[r2SCANh] PbGe2O6 (P-31m, no. 162): calculated energy gap = 1.61 eV